Computed values

When monoclinic Pd3Na2 (#12) is calculated with HISS, the density of states within about 0.4 eV of the Fermi energy is 0.270 states/eV per atom.
We ran r²SCAN on hexagonal Zr3N (#182) and found that its density of states within about 0.4 eV of the Fermi energy is 0.634 states/eV per atom and its largest normal-mode wavenumber at the simulation cell's Brillouin-zone center is 492.5 cm-1.
When monoclinic NiCu2Pt6Co3 (#12) is calculated with r²SCAN, the density of states within about 0.4 eV of the Fermi energy is 0.781 states/eV per atom, the spin polarization ratio near the Fermi energy is -54.60 %, the largest normal-mode wavenumber at the simulation cell's Brillouin-zone center is 251.5 cm-1, the highest spin moment of any atom is 2.159 μ_B and the CoPt2Cu–CoPt2Ni mixing energy (R-3m endmembers as reference) is 9.555 meV per atom.
We ran r²SCAN on triclinic Al2Cd3ZnSrBaSi2 (#1) and found that its density of states within about 0.4 eV of the Fermi energy is 0.260 states/eV per atom, its largest normal-mode wavenumber at the simulation cell's Brillouin-zone center is 358.4 cm-1 and its Sr2ZnCd3Al2Si2–Ba2ZnCd3Al2Si2 mixing energy (C2 endmembers as reference) is 4.565 meV per atom.
We ran HSE12s on Y2AsO2 (I4/mmm) and found that its density of states within about 0.4 eV of the Fermi energy is 0.136 states/eV per atom and its largest normal-mode wavenumber at the simulation cell's Brillouin-zone center is 656.7 cm-1.
We ran rVV10 on monoclinic MoZrHf2Se8 (#12) (remark: not the ground state; doubtful: two programs disagree under rVV10) and found that its density of states within about 0.4 eV of the Fermi energy is 0.355 states/eV per atom and its highest spin moment of any atom is 1.522 μ_B.
We ran r²SCAN on monoclinic AuAg2Pt3Ca3Sr3 (#5) and found that its density of states within about 0.4 eV of the Fermi energy is 0.383 states/eV per atom, its largest normal-mode wavenumber at the simulation cell's Brillouin-zone center is 183.3 cm-1 and its SrCaPtAu–SrCaPtAg mixing energy (Amm2 endmembers as reference) is -0.972 meV per atom.
When trigonal Si3C (#156) (at 9 GPa) is calculated with PBEsol, the density of states within about 0.4 eV of the Fermi energy is 0.301 states/eV per atom.
We ran rVV10 on Zr2Pt2Se7Te (P3m1) and found that its density of states within about 0.4 eV of the Fermi energy is 0.293 states/eV per atom.
We ran PBEsol on monoclinic Y6C2NO3 (#12) (at 4 GPa) and found that its density of states within about 0.4 eV of the Fermi energy is 0.132 states/eV per atom.
When tetragonal RuPdCaGe2 (#119) is calculated with rev-vdW-DF2, the density of states within about 0.4 eV of the Fermi energy is 0.433 states/eV per atom.
We ran SG4 on monoclinic GaIn2Sr6Si3 (#5) and found that its density of states within about 0.4 eV of the Fermi energy is 0.472 states/eV per atom and its Sr2InSi–Sr2GaSi mixing energy (Amm2 endmembers as reference) is 2.862 meV per atom.
We ran r2SCAN+SOC on tetragonal TiWSi4 (#129) and found that its density of states within about 0.4 eV of the Fermi energy is 0.344 states/eV per atom.
We ran PBEsol on orthorhombic ZnAg2MgCa (#22) and found that its density of states within about 0.4 eV of the Fermi energy is 0.460 states/eV per atom and its largest normal-mode wavenumber at the simulation cell's Brillouin-zone center is 243.7 cm-1.
We ran r²SCAN on hexagonal Ga4SrBa3Si4 (#187) (uniaxial ε_[0001] = -2.25%, ε⊥ = 0) and found that its density of states within about 0.4 eV of the Fermi energy is 0.400 states/eV per atom, its E_strain is 3.834 meV per atom and its uniaxial stress (tension positive) is -2.117 GPa.
When Hf8Rh2AgAu (I4/mmm) (-3% biaxial strain in the (110) plane) is calculated with PBEsol, the density of states within about 0.4 eV of the Fermi energy is 0.607 states/eV per atom, the E_strain is 23.25 meV per atom and the mean biaxial stress (tension positive) is -6.571 GPa.